Simulation summary

Calculations on orthorhombic Ag1 Zn3 (Cmcm) with r2SCAN yield a bare plasma frequency ω_pl of 8.50 eV, an rms band velocity at the Fermi level of 14.0 ×10⁵ m/s, a ρ_0 × λ of 9.74 ×10⁻¹⁶ Ω m², a minimum plasma frequency of 8.25 eV, a largest principal plasma frequency of 8.72 eV and a ρλ product along the best axis of 9.15 ×10⁻¹⁶ Ω m².
With r2SCAN, we obtain for orthorhombic Al1 Ga1 Mg14 (Amm2) a bare plasma frequency ω_pl of 5.94 eV, an rms band velocity at the Fermi level of 8.96 ×10⁵ m/s, a ρ_0 × λ of 13.1 ×10⁻¹⁶ Ω m², a minimum plasma frequency of 5.87 eV, a largest principal plasma frequency of 6.05 eV and a ρλ product along the best axis of 13.1 ×10⁻¹⁶ Ω m².
Calculations on hexagonal Ca2 Ir3 Nb1 (P6_3/mmc) with r2SCAN yield a bare plasma frequency ω_pl of 3.87 eV, an rms band velocity at the Fermi level of 4.60 ×10⁵ m/s, a ρ_0 × λ of 17.4 ×10⁻¹⁶ Ω m², a minimum plasma frequency of 3.65 eV, a largest principal plasma frequency of 4.29 eV and a ρλ product along the best axis of 14.7 ×10⁻¹⁶ Ω m².
With r2SCAN, we obtain for hexagonal O1 Sb3 Zr5 (P6_3/mcm) a bare plasma frequency ω_pl of 2.41 eV, an rms band velocity at the Fermi level of 3.31 ×10⁵ m/s, a ρ_0 × λ of 30.1 ×10⁻¹⁶ Ω m², a minimum plasma frequency of 1.85 eV, a largest principal plasma frequency of 3.26 eV and a ρλ product along the best axis of 16.6 ×10⁻¹⁶ Ω m².
With r2SCAN, we obtain for LaMgIrO6 (P312) a bare plasma frequency ω_pl of 1.14 eV, an rms band velocity at the Fermi level of 1.25 ×10⁵ m/s, a ρ_0 × λ of 50.9 ×10⁻¹⁶ Ω m², a minimum plasma frequency of 1.03 eV, a largest principal plasma frequency of 1.34 eV and a ρλ product along the best axis of 37.0 ×10⁻¹⁶ Ω m².
Calculations on rhombohedral Hf1 Mg1 Zr2 (R3m) with r2SCAN yield a bare plasma frequency ω_pl of 3.89 eV, an rms band velocity at the Fermi level of 3.40 ×10⁵ m/s, a ρ_0 × λ of 11.7 ×10⁻¹⁶ Ω m², a minimum plasma frequency of 2.17 eV, a largest principal plasma frequency of 4.51 eV and a ρλ product along the best axis of 8.89 ×10⁻¹⁶ Ω m².
Calculations on monoclinic Ba4 I2 Pd1 Te1 (P2/m) with r2SCAN+rVV10 yield a bare plasma frequency ω_pl of 1.44 eV, an rms band velocity at the Fermi level of 2.64 ×10⁵ m/s, a ρ_0 × λ of 67.2 ×10⁻¹⁶ Ω m², a minimum plasma frequency of 0.89 eV, a largest principal plasma frequency of 2.04 eV and a ρλ product along the best axis of 35.7 ×10⁻¹⁶ Ω m².
With r2SCAN, we obtain for monoclinic Rh4 Ta2 Zn3 (C2/m) a bare plasma frequency ω_pl of 3.76 eV, an rms band velocity at the Fermi level of 4.72 ×10⁵ m/s, a ρ_0 × λ of 17.8 ×10⁻¹⁶ Ω m², a minimum plasma frequency of 2.75 eV, a largest principal plasma frequency of 4.83 eV and a ρλ product along the best axis of 10.9 ×10⁻¹⁶ Ω m².
Calculations on CaPt2GaGe (P4/nmm) with r2SCAN yield a bare plasma frequency ω_pl of 4.14 eV, an rms band velocity at the Fermi level of 5.55 ×10⁵ m/s, a ρ_0 × λ of 17.1 ×10⁻¹⁶ Ω m², a minimum plasma frequency of 2.96 eV, a largest principal plasma frequency of 4.62 eV and a ρλ product along the best axis of 13.7 ×10⁻¹⁶ Ω m².
Calculations on Hf5MoN6 (C2/m) with r2SCAN yield a bare plasma frequency ω_pl of 5.16 eV, an rms band velocity at the Fermi level of 5.56 ×10⁵ m/s, a ρ_0 × λ of 11.1 ×10⁻¹⁶ Ω m², a minimum plasma frequency of 4.07 eV, a largest principal plasma frequency of 6.52 eV and a ρλ product along the best axis of 7.35 ×10⁻¹⁶ Ω m².
With r2SCAN, we obtain for Ge11Si18As3 (P1) a bare plasma frequency ω_pl of 1.59 eV, an rms band velocity at the Fermi level of 3.02 ×10⁵ m/s, a ρ_0 × λ of 65.5 ×10⁻¹⁶ Ω m², a minimum plasma frequency of 1.30 eV, a largest principal plasma frequency of 1.91 eV and a ρλ product along the best axis of 51.7 ×10⁻¹⁶ Ω m².
Calculations on orthorhombic Fe3 Mo1 Pt4 (Pmma) with r2SCAN yield a bare plasma frequency ω_pl of 3.29 eV, an rms band velocity at the Fermi level of 3.54 ×10⁵ m/s, a ρ_0 × λ of 18.2 ×10⁻¹⁶ Ω m², a minimum plasma frequency of 2.78 eV, a largest principal plasma frequency of 3.55 eV and a ρλ product along the best axis of 15.3 ×10⁻¹⁶ Ω m².
With r2SCAN, we obtain for cubic CmO2 (Fm-3m) a bare plasma frequency ω_pl of 2.58 eV, an rms band velocity at the Fermi level of 2.20 ×10⁵ m/s, a ρ_0 × λ of 19.2 ×10⁻¹⁶ Ω m² and a degree of transport spin polarisation of 100 %.
With r2SCAN, we obtain for tetragonal In4 Mg5 Sn1 (P4/mmm) a bare plasma frequency ω_pl of 8.70 eV, an rms band velocity at the Fermi level of 13.6 ×10⁵ m/s, a ρ_0 × λ of 9.23 ×10⁻¹⁶ Ω m², a minimum plasma frequency of 7.32 eV, a largest principal plasma frequency of 9.31 eV and a ρλ product along the best axis of 8.32 ×10⁻¹⁶ Ω m².
With r2SCAN+rVV10, we obtain for orthorhombic Sb2 Se5 Te1 (Cmcm) a bare plasma frequency ω_pl of 1.82 eV, an rms band velocity at the Fermi level of 4.89 ×10⁵ m/s, a ρ_0 × λ of 85.3 ×10⁻¹⁶ Ω m², a minimum plasma frequency of 0.43 eV, a largest principal plasma frequency of 3.03 eV and a ρλ product along the best axis of 32.9 ×10⁻¹⁶ Ω m².
With r2SCAN, we obtain for tetragonal P4 S1 Y5 (I4/m) a bare plasma frequency ω_pl of 3.58 eV, an rms band velocity at the Fermi level of 7.91 ×10⁵ m/s, a ρ_0 × λ of 30.7 ×10⁻¹⁶ Ω m², a minimum plasma frequency of 3.50 eV, a largest principal plasma frequency of 3.72 eV and a ρλ product along the best axis of 28.4 ×10⁻¹⁶ Ω m².
With r2SCAN, we obtain for monoclinic Ge1 S2 Se1 Y4 (P2/m) a bare plasma frequency ω_pl of 4.24 eV, an rms band velocity at the Fermi level of 7.06 ×10⁵ m/s, a ρ_0 × λ of 20.1 ×10⁻¹⁶ Ω m², a minimum plasma frequency of 3.94 eV, a largest principal plasma frequency of 4.60 eV and a ρλ product along the best axis of 18.1 ×10⁻¹⁶ Ω m².
With r2SCAN+rVV10, we obtain for orthorhombic Cs1 Ga1 S3 Yb1 (Cmcm) a bare plasma frequency ω_pl of 1.23 eV, an rms band velocity at the Fermi level of 1.59 ×10⁵ m/s, a ρ_0 × λ of 87.3 ×10⁻¹⁶ Ω m², a minimum plasma frequency of 0.28 eV, a largest principal plasma frequency of 1.96 eV and a ρλ product along the best axis of 35.5 ×10⁻¹⁶ Ω m².
With r2SCAN+rVV10, we obtain for monoclinic Bi1 Se4 Te1 (P2/m) a bare plasma frequency ω_pl of 2.83 eV, an rms band velocity at the Fermi level of 4.16 ×10⁵ m/s, a ρ_0 × λ of 26.8 ×10⁻¹⁶ Ω m², a minimum plasma frequency of 2.65 eV, a largest principal plasma frequency of 3.08 eV and a ρλ product along the best axis of 22.6 ×10⁻¹⁶ Ω m².
Calculations on monoclinic Ga1 La2 Rh1 (P2_1/m) with r2SCAN yield a bare plasma frequency ω_pl of 2.93 eV, an rms band velocity at the Fermi level of 3.37 ×10⁵ m/s, a ρ_0 × λ of 21.0 ×10⁻¹⁶ Ω m², a minimum plasma frequency of 2.62 eV, a largest principal plasma frequency of 3.31 eV and a ρλ product along the best axis of 17.0 ×10⁻¹⁶ Ω m².
With r2SCAN, we obtain for tetragonal Fe1 In5 Sc1 (P4/mmm) a bare plasma frequency ω_pl of 2.80 eV, an rms band velocity at the Fermi level of 4.62 ×10⁵ m/s, a ρ_0 × λ of 31.6 ×10⁻¹⁶ Ω m², a minimum plasma frequency of 2.54 eV, a largest principal plasma frequency of 3.26 eV and a ρλ product along the best axis of 23.2 ×10⁻¹⁶ Ω m².
With r2SCAN, we obtain for tetragonal Bi2 Cr1 Zr4 (I4/mcm) a bare plasma frequency ω_pl of 1.16 eV, an rms band velocity at the Fermi level of 2.86 ×10⁵ m/s, a ρ_0 × λ of 116 ×10⁻¹⁶ Ω m², a minimum plasma frequency of 1.02 eV, a largest principal plasma frequency of 1.39 eV and a ρλ product along the best axis of 87.5 ×10⁻¹⁶ Ω m².
With r2SCAN, we obtain for tetragonal B1 In1 Pt1 Rh2 (P4/mmm) a bare plasma frequency ω_pl of 1.65 eV, an rms band velocity at the Fermi level of 3.89 ×10⁵ m/s, a ρ_0 × λ of 70.9 ×10⁻¹⁶ Ω m², a minimum plasma frequency of 1.45 eV, a largest principal plasma frequency of 1.74 eV and a ρλ product along the best axis of 62.2 ×10⁻¹⁶ Ω m².
With r2SCAN, we obtain for NdCr2B6 (Immm) a bare plasma frequency ω_pl of 2.92 eV, an rms band velocity at the Fermi level of 3.06 ×10⁵ m/s, a ρ_0 × λ of 19.3 ×10⁻¹⁶ Ω m², a minimum plasma frequency of 2.55 eV, a largest principal plasma frequency of 3.34 eV and a ρλ product along the best axis of 15.1 ×10⁻¹⁶ Ω m².